Calculated properties

| compound | case | theory | Zr-N Wiberg bond order (bond to the leaving group) | Zr-F Wiberg bond order (forming bond) |
|---|---|---|---|---|
| second transition state in the aqueous cleavage of the Zr-N bond of ZrF3-NHZr(OH)3 (a cluster model of the oxidised surface of a nitride of Zr) by HF2⁻ | 3 further explicit waters, etchant at 1 mol/L, a path on which the metal first binds the new group; at this point: Zr-F forms | ωB97M-V/SMD//B3LYP-D4 | 0.51 | 0.07 |